Relaxed structures from a DFT study of P on N's site at the perfect basal screw dislocation in GaN (P63mc)

They can include metastable forms and reference structures, such as a clean host or a free molecule. Learned potentials proposed many of the starting structures, and made any amorphous part.

The defect in the dipole's cell (Ga288N287P), relaxed in r2SCAN:
576
Lattice="16.6421 -15.5336 1.5917 16.5744 15.5336 -1.592 0 0 12.7345" pbc="T T T"
N 23.259 7.476 -0.666
Ga 23.247 5.535 -0.555
Ga 10.366 8.076 -0.628
N 12.206 7.445 -0.474
Ga 21.421 8.106 -0.506
N 21.431 10.055 -0.491
Ga 12.21 10.663 -0.492
N 21.413 4.888 -0.389
Ga 12.218 5.496 -0.416
N 17.736 7.46 -0.402
Ga 15.896 8.091 -0.397
N 15.9 10.04 -0.402
Ga 17.738 10.681 -0.395
N 15.9 4.864 -0.31
Ga 17.734 5.511 -0.317
N 17.737 12.631 -0.323
Ga 15.899 13.264 -0.3
N 12.202 2.261 -0.182
Ga 21.35 2.938 -0.201
N 17.713 2.275 -0.123
Ga 15.883 2.915 -0.139
N 15.925 -0.317 0.14
Ga 17.753 0.328 0.117
N 21.438 -0.318 0.211
Ga 12.239 0.316 0.183
N 3.865 2.274 0.206
Ga 29.793 2.916 0.214
N 17.767 -2.902 0.325
Ga 15.929 -2.266 0.3
Ga 23.246 0.346 0.29
N 12.245 -2.917 0.391
Ga 21.458 -2.27 0.418
N 10.429 -0.324 0.379
N 25.998 2.253 0.438
Ga 10.412 -2.268 0.534
N 23.295 -2.895 0.624
Ga 7.61 2.9 0.559
N 7.613 4.849 0.608
N 10.403 -5.5 0.655
Ga 23.307 -4.85 0.651
Ga 26.042 5.518 0.659
N 27.014 -5.508 0.935
Ga 6.699 -4.846 0.942
N 9.429 7.438 0.948
Ga 24.198 8.105 0.902
N 6.69 -2.891 0.967
Ga 27.021 -2.271 1.043
N 24.215 4.871 1.006
Ga 9.442 5.486 0.963
Ga 24.217 2.917 1.092
N 20.496 7.469 1.102
Ga 13.134 8.084 1.123
N 13.138 10.032 1.106
Ga 20.503 10.684 1.119
N 28.854 -2.924 1.195
Ga 4.854 -2.27 1.176
N 27.039 -0.325 1.178
N 9.392 2.246 1.243
N 13.145 4.857 1.199
Ga 20.49 5.522 1.206
N 14.974 7.452 1.194
Ga 18.656 8.099 1.183
N 18.663 10.048 1.188
Ga 14.975 10.674 1.19
Ga 6.646 0.349 1.317
N 18.656 4.874 1.282
Ga 14.979 5.502 1.268
N 14.976 12.623 1.274
Ga 18.66 13.268 1.277
N 4.839 -0.319 1.39
Ga 28.85 0.318 1.397
N 20.447 2.276 1.421
Ga 13.131 2.91 1.401
N 32.544 -0.321 1.451
Ga 1.154 0.328 1.478
N 14.963 2.27 1.467
Ga 18.628 2.924 1.451
N 15.036 -13.267 1.731
Ga 18.686 -12.612 1.748
N 18.679 -0.316 1.735
Ga 14.997 0.322 1.714
N 13.173 -0.323 1.79
Ga 20.503 0.338 1.756
N 28.826 2.267 1.776
Ga 4.798 2.925 1.837
N 18.701 -10.661 1.909
Ga 15.026 -10.025 1.921
N 15.008 -2.907 1.908
Ga 18.69 -2.266 1.909
N 13.192 -10.668 1.989
Ga 20.537 -10.022 1.996
N 15.012 -8.076 1.993
Ga 18.697 -7.437 2.007
N 18.698 -5.488 1.998
Ga 15.011 -4.855 1.993
N 20.527 -2.902 2.01
Ga 13.169 -2.271 1.956
N 24.287 -0.308 2.015
Ga 9.445 0.318 1.962
N 6.593 2.241 2.023
Ga 26.998 2.919 1.985
N 20.535 -8.073 2.093
Ga 13.172 -7.438 2.063
N 13.173 -5.492 2.077
Ga 20.538 -4.854 2.07
N 9.459 -8.071 2.245
N 9.463 -2.904 2.167
Ga 24.246 -2.256 2.223
N 27.002 4.865 2.196
Ga 6.664 5.486 2.189
Ga 24.236 -7.452 2.297
N 24.242 -5.496 2.263
Ga 9.473 -4.853 2.26
N 7.633 -5.479 2.517
Ga 26.08 -4.859 2.509
Ga 7.64 -2.256 2.548
N 23.265 7.451 2.512
N 26.07 -2.908 2.593
N 10.387 4.848 2.595
Ga 23.267 5.497 2.611
Ga 10.365 8.078 2.552
N 12.205 7.446 2.707
Ga 21.428 8.098 2.678
N 21.434 10.05 2.694
Ga 12.21 10.666 2.69
N 3.923 -2.898 2.768
Ga 29.78 -2.274 2.812
N 7.687 -0.312 2.759
Ga 26.054 0.327 2.771
N 23.198 2.249 2.795
Ga 10.376 2.905 2.833
N 21.426 4.88 2.791
Ga 12.217 5.497 2.766
N 17.735 7.459 2.781
Ga 15.895 8.091 2.786
N 15.9 10.04 2.78
Ga 17.738 10.681 2.788
N 15.901 4.864 2.874
Ga 17.735 5.51 2.868
N 17.737 12.631 2.86
Ga 15.899 13.265 2.881
N 2.082 -0.316 3.045
N 29.791 -0.324 2.972
Ga 3.906 0.339 3.03
N 12.2 2.261 3.001
Ga 15.885 2.915 3.045
Ga 21.399 2.928 2.962
Ga 31.615 0.321 3.057
N 17.715 2.274 3.061
N 17.775 -13.26 3.321
Ga 15.95 -12.616 3.332
N 15.924 -0.318 3.324
Ga 17.752 0.328 3.302
N 21.444 -0.319 3.392
Ga 12.239 0.317 3.366
N 3.87 2.274 3.39
Ga 29.767 2.917 3.368
N 15.948 -10.666 3.498
Ga 17.782 -10.023 3.508
N 17.767 -2.902 3.508
Ga 15.928 -2.267 3.484
Ga 23.254 0.349 3.467
N 25.996 2.247 3.529
N 21.465 -10.659 3.589
Ga 12.26 -10.025 3.604
N 17.775 -8.074 3.592
Ga 15.936 -7.438 3.584
N 15.935 -5.49 3.587
Ga 17.773 -4.852 3.581
N 12.245 -2.914 3.575
Ga 21.46 -2.271 3.601
N 10.428 -0.323 3.563
N 12.242 -8.076 3.66
Ga 21.466 -7.444 3.698
N 21.469 -5.491 3.677
Ga 12.245 -4.86 3.674
Ga 10.412 -2.267 3.718
Ga 7.61 2.901 3.743
Ga 10.402 -7.439 3.818
N 10.406 -5.49 3.841
Ga 23.308 -4.852 3.831
N 23.297 -2.897 3.802
N 7.613 4.851 3.792
Ga 26.052 5.504 3.823
N 23.302 -8.095 3.867
N 27.014 -5.505 4.112
Ga 6.699 -4.841 4.13
Ga 9.443 5.486 4.146
N 9.431 7.438 4.131
Ga 24.2 8.093 4.08
N 6.69 -2.888 4.152
Ga 27.021 -2.271 4.221
N 24.224 4.856 4.188
Ga 24.223 2.902 4.264
N 20.497 7.463 4.283
Ga 13.133 8.082 4.305
N 13.139 10.03 4.286
Ga 20.503 10.682 4.301
N 28.854 -2.921 4.377
Ga 4.854 -2.268 4.361
N 27.043 -0.327 4.353
N 9.391 2.247 4.427
N 13.143 4.857 4.382
Ga 20.498 5.514 4.384
N 14.973 7.452 4.377
Ga 18.659 8.097 4.365
N 18.663 10.047 4.372
Ga 14.976 10.674 4.373
Ga 6.646 0.35 4.502
N 18.661 4.872 4.464
Ga 14.977 5.502 4.45
N 14.978 12.623 4.456
Ga 18.658 13.268 4.461
N 4.839 -0.318 4.575
N 32.543 -0.319 4.631
Ga 28.855 0.316 4.575
N 14.959 2.269 4.647
N 20.469 2.275 4.589
Ga 13.129 2.911 4.583
Ga 18.643 2.921 4.628
Ga 1.155 0.328 4.66
N 15.021 -13.263 4.902
Ga 18.693 -12.611 4.933
N 18.683 -0.316 4.917
Ga 14.997 0.322 4.897
Ga 20.508 0.338 4.936
N 28.834 2.264 4.94
N 13.173 -0.322 4.973
Ga 4.798 2.925 5.023
N 18.704 -10.661 5.093
Ga 15.025 -10.026 5.102
N 15.008 -2.907 5.091
Ga 13.17 -2.27 5.14
Ga 18.691 -2.266 5.091
Ga 9.445 0.319 5.146
Ga 27.008 2.919 5.073
N 13.192 -10.669 5.167
Ga 20.539 -10.022 5.179
N 15.013 -8.076 5.175
Ga 13.173 -7.441 5.244
Ga 18.698 -7.438 5.19
N 18.698 -5.488 5.181
Ga 15.011 -4.855 5.177
N 20.527 -2.905 5.191
N 24.291 -0.316 5.193
N 6.592 2.242 5.208
N 20.536 -8.074 5.275
N 13.174 -5.493 5.259
Ga 20.538 -4.856 5.252
N 9.463 -8.079 5.423
N 24.241 -5.505 5.442
Ga 9.471 -4.85 5.445
N 9.462 -2.901 5.351
Ga 24.246 -2.263 5.403
N 27.009 4.862 5.361
Ga 6.664 5.486 5.374
Ga 24.235 -7.458 5.479
N 7.633 -5.487 5.699
Ga 26.077 -4.87 5.687
Ga 7.64 -2.253 5.733
N 23.265 7.445 5.691
Ga 10.365 8.077 5.736
N 26.067 -2.923 5.765
N 10.386 4.848 5.779
Ga 23.27 5.489 5.789
N 7.687 -0.31 5.944
Ga 26.061 0.324 5.937
Ga 12.217 5.496 5.95
N 12.205 7.446 5.89
Ga 21.429 8.094 5.859
N 21.435 10.047 5.876
Ga 12.216 10.655 5.874
N 3.922 -2.9 5.952
Ga 29.784 -2.276 5.994
N 23.207 2.244 5.989
Ga 10.375 2.905 6.017
N 21.428 4.875 5.974
Ga 17.733 5.51 6.046
N 17.734 7.459 5.963
Ga 15.895 8.091 5.969
N 15.899 10.04 5.964
Ga 17.737 10.681 5.971
N 17.735 12.631 6.044
Ga 21.404 2.922 6.144
N 15.899 4.864 6.054
Ga 15.896 13.266 6.066
N 2.079 -0.315 6.23
N 29.794 -0.326 6.152
Ga 3.903 0.34 6.215
Ga 31.618 0.32 6.239
N 12.2 2.261 6.185
N 17.708 2.272 6.231
Ga 15.881 2.914 6.222
N 17.773 -13.26 6.5
Ga 15.948 -12.616 6.504
N 15.925 -0.318 6.506
Ga 17.753 0.327 6.483
Ga 29.79 2.918 6.527
N 21.444 -0.324 6.573
Ga 12.238 0.317 6.55
Ga 23.255 0.338 6.644
N 3.864 2.275 6.575
N 26.017 2.25 6.616
N 15.949 -10.666 6.677
Ga 17.782 -10.023 6.69
N 17.768 -2.903 6.691
Ga 15.929 -2.267 6.667
N 10.428 -0.324 6.747
N 21.465 -10.658 6.774
Ga 12.263 -10.023 6.782
N 12.244 -8.074 6.843
N 17.775 -8.074 6.775
Ga 15.936 -7.438 6.766
N 15.935 -5.49 6.77
Ga 17.774 -4.853 6.765
N 12.246 -2.914 6.758
Ga 21.458 -2.276 6.782
Ga 21.464 -7.448 6.883
N 21.465 -5.497 6.861
Ga 12.246 -4.859 6.856
Ga 10.412 -2.267 6.902
Ga 7.61 2.901 6.927
Ga 10.403 -7.438 6.996
N 10.406 -5.489 7.023
Ga 23.304 -4.867 7.01
N 23.29 -2.919 6.973
N 7.613 4.85 6.976
Ga 26.049 5.52 6.987
N 23.302 -8.094 7.052
N 27.013 -5.504 7.297
Ga 6.699 -4.843 7.311
N 6.689 -2.889 7.335
Ga 9.443 5.486 7.33
N 9.43 7.439 7.315
Ga 24.196 8.097 7.258
Ga 27.029 -2.316 7.384
N 24.227 4.86 7.373
Ga 4.853 -2.269 7.544
N 27.06 -0.379 7.495
Ga 24.238 2.906 7.458
N 20.495 7.465 7.464
Ga 13.135 8.078 7.489
Ga 18.656 8.097 7.547
N 13.141 10.023 7.471
Ga 20.502 10.682 7.483
N 28.865 -2.934 7.56
N 9.391 2.247 7.611
N 13.144 4.858 7.566
N 18.652 4.873 7.644
Ga 14.979 5.5 7.634
Ga 20.488 5.516 7.56
N 14.975 7.45 7.561
N 18.662 10.047 7.554
Ga 14.976 10.673 7.557
N 14.976 12.623 7.641
Ga 18.658 13.268 7.644
Ga 6.645 0.35 7.686
N 20.43 2.267 7.747
N 4.838 -0.318 7.758
N 32.537 -0.318 7.819
Ga 1.149 0.328 7.846
Ga 28.857 0.308 7.754
N 14.962 2.27 7.831
Ga 13.131 2.911 7.767
Ga 18.62 2.922 7.8
N 15.033 -13.265 8.077
Ga 18.684 -12.612 8.118
N 18.681 -0.319 8.101
Ga 14.998 0.321 8.081
Ga 20.508 0.333 8.118
N 28.873 2.259 8.098
Ga 27.091 2.97 8.098
N 13.174 -0.323 8.157
Ga 4.796 2.925 8.206
N 13.197 -10.668 8.344
N 18.701 -10.662 8.278
Ga 15.029 -10.025 8.283
N 15.009 -2.907 8.275
Ga 13.17 -2.271 8.324
Ga 18.691 -2.267 8.276
Ga 9.444 0.318 8.329
Ga 20.537 -10.023 8.365
N 15.014 -8.075 8.358
Ga 13.175 -7.436 8.425
Ga 18.697 -7.438 8.375
N 13.174 -5.49 8.442
N 18.698 -5.489 8.366
Ga 15.012 -4.855 8.361
Ga 20.539 -4.857 8.437
N 20.53 -2.905 8.377
N 24.252 -0.373 8.363
N 6.591 2.241 8.392
N 20.535 -8.076 8.461
N 9.463 -2.905 8.535
N 27.029 4.895 8.51
N 9.46 -8.069 8.598
N 24.239 -5.5 8.631
Ga 9.472 -4.855 8.63
Ga 24.221 -2.305 8.582
Ga 6.664 5.486 8.558
Ga 24.235 -7.455 8.665
N 7.632 -5.485 8.88
Ga 26.079 -4.869 8.877
Ga 7.64 -2.256 8.917
N 23.26 7.457 8.869
Ga 10.365 8.076 8.921
N 26.071 -2.914 8.957
N 10.387 4.848 8.963
Ga 23.25 5.506 8.962
Ga 21.424 8.099 9.041
N 3.921 -2.9 9.134
N 7.687 -0.312 9.127
Ga 26.065 0.082 9.079
Ga 12.218 5.496 9.134
N 12.206 7.446 9.076
N 17.735 7.459 9.147
N 15.899 10.04 9.147
N 21.432 10.05 9.06
Ga 12.219 10.648 9.06
Ga 29.779 -2.278 9.182
N 23.101 2.238 9.154
Ga 10.376 2.905 9.2
N 15.9 4.863 9.24
N 21.407 4.88 9.151
Ga 17.734 5.51 9.232
Ga 15.895 8.09 9.153
Ga 17.737 10.681 9.155
N 17.735 12.631 9.227
Ga 15.896 13.265 9.249
N 29.78 -0.325 9.343
Ga 21.328 2.926 9.305
N 2.079 -0.315 9.412
Ga 3.902 0.339 9.398
Ga 31.606 0.323 9.427
N 12.201 2.261 9.369
N 17.713 2.274 9.421
Ga 15.883 2.914 9.409
N 17.762 -13.259 9.688
Ga 15.932 -12.618 9.696
N 15.925 -0.317 9.69
Ga 12.239 0.316 9.734
Ga 17.754 0.327 9.667
Ga 29.739 2.915 9.749
N 21.443 -0.323 9.761
Ga 23.261 0.352 9.82
N 3.864 2.274 9.757
N 15.942 -10.668 9.864
Ga 17.778 -10.025 9.875
Ga 17.773 -4.853 9.949
N 12.245 -2.917 9.942
N 17.768 -2.903 9.876
Ga 15.929 -2.266 9.851
N 10.428 -0.324 9.93
P 25.934 2.222 9.89
N 21.464 -10.659 9.958
Ga 12.278 -10.007 9.961
N 12.251 -8.063 10.026
N 17.774 -8.075 9.959
Ga 15.935 -7.44 9.951
N 15.935 -5.49 9.955
N 21.466 -5.494 10.046
Ga 12.243 -4.864 10.041
Ga 21.458 -2.27 9.971
Ga 21.465 -7.446 10.067
Ga 10.412 -2.268 10.085
Ga 7.61 2.901 10.11
N 23.302 -8.095 10.236
Ga 10.399 -7.454 10.185
N 10.404 -5.5 10.209
Ga 23.305 -4.86 10.206
N 23.293 -2.907 10.18
N 7.613 4.851 10.16
Ga 26.044 5.455 10.183
Ga 24.201 8.083 10.443
N 27.013 -5.505 10.485
Ga 6.699 -4.846 10.495
N 6.69 -2.892 10.519
Ga 9.443 5.486 10.514
N 9.43 7.438 10.5
Ga 27.038 -2.329 10.616
N 24.165 4.91 10.569
N 28.873 -2.946 10.748
Ga 4.854 -2.269 10.727
Ga 23.953 2.983 10.714
Ga 20.49 5.519 10.749
N 14.975 7.45 10.745
N 20.496 7.467 10.65
Ga 13.135 8.079 10.676
Ga 18.656 8.098 10.732
N 13.141 10.025 10.661
N 18.662 10.047 10.738
Ga 14.977 10.672 10.742
Ga 20.501 10.685 10.667
N 27.06 -0.406 10.753
N 9.392 2.247 10.794
N 13.145 4.857 10.75
N 18.654 4.874 10.831
Ga 14.979 5.501 10.818
N 14.98 12.621 10.827
Ga 18.658 13.269 10.827
N 4.839 -0.319 10.941
Ga 6.645 0.349 10.868
N 32.538 -0.318 11
Ga 1.15 0.328 11.028
Ga 28.845 0.307 10.959
N 14.963 2.27 11.017
N 20.445 2.28 10.964
Ga 13.131 2.91 10.951
Ga 18.624 2.923 10.996
N 15.003 -13.261 11.272
Ga 18.684 -12.612 11.3
N 13.174 -0.323 11.341
N 18.681 -0.315 11.285
Ga 14.997 0.321 11.265
Ga 20.506 0.34 11.301
N 28.863 2.26 11.366
Ga 4.797 2.925 11.388
N 13.181 -10.669 11.537
N 18.701 -10.662 11.461
Ga 15.02 -10.03 11.471
Ga 20.537 -10.022 11.548
N 15.012 -8.079 11.543
N 18.697 -5.489 11.55
Ga 15.011 -4.854 11.545
N 15.008 -2.906 11.458
Ga 13.169 -2.272 11.507
Ga 18.69 -2.265 11.46
Ga 9.445 0.318 11.513
N 20.535 -8.074 11.645
Ga 13.175 -7.435 11.612
Ga 18.696 -7.438 11.558
N 13.174 -5.49 11.628
Ga 20.538 -4.855 11.622
N 20.527 -2.903 11.562
N 24.282 -0.309 11.576
N 6.591 2.241 11.574
N 9.462 -2.905 11.718
Ga 27.074 2.975 11.693
Ga 6.664 5.486 11.742
N 9.461 -8.109 11.787
N 24.238 -5.504 11.817
Ga 9.471 -4.856 11.812
Ga 24.246 -2.258 11.777
N 27.007 4.903 11.771
Ga 24.234 -7.456 11.85
N 7.634 -5.493 12.064
Ga 26.076 -4.875 12.068
Ga 7.64 -2.255 12.099
N 10.387 4.848 12.147
N 26.062 -2.929 12.158
N 3.921 -2.898 12.318
N 7.687 -0.312 12.309
Ga 26.053 0.32 12.32
Ga 29.784 -2.279 12.368
N 23.142 2.264 12.392
Ga 10.377 2.905 12.384
N 29.793 -0.331 12.531
N 2.079 -0.315 12.595
Ga 3.904 0.339 12.581
Ga 31.615 0.319 12.612
N 17.764 -13.259 12.869
Ga 15.934 -12.619 12.877
N 15.942 -10.668 13.048
N 21.465 -10.659 13.14
Ga 17.778 -10.024 13.058
N 17.774 -8.075 13.143
Ga 15.935 -7.439 13.134
N 15.935 -5.49 13.138
Ga 17.773 -4.852 13.133
Ga 12.27 -10.011 13.157
N 12.246 -8.068 13.211
N 21.469 -5.491 13.229
Ga 12.243 -4.863 13.225
Ga 21.466 -7.443 13.25
N 23.301 -8.094 13.421
Ga 10.396 -7.454 13.363
